DFT results

With r²SCAN, we obtain for Hf2ZrC3 in #62 an ε_2 at 0.5 eV excluding the intraband (Drude) term of 28, an ε_2 at 0.75 eV excluding the intraband (Drude) term of 30, an ε_2 at 1 eV excluding the intraband (Drude) term of 25, an ε_2 at 1.25 eV excluding the intraband (Drude) term of 20, an ε_2 at 1.5 eV excluding the intraband (Drude) term of 17 and an ε_2 at 2 eV excluding the intraband (Drude) term of 14.
Calculations on C14H12CaN2O10 in #2 with HSE yield a calculated VBM–CBM gap of 3.74 eV.
Calculations on BaCuRu5O11 in #186 with r²SCAN yield a Cu–O nearest-neighbor distance of 1.90 angstrom, a Ru–O nearest-neighbor distance of 2.00 angstrom and a Ba–O nearest-neighbor distance of 2.86 angstrom.
With r²SCAN, we obtain for TaMnPd14 in #123 an average volume per atom of 15.0 Å³ per atom.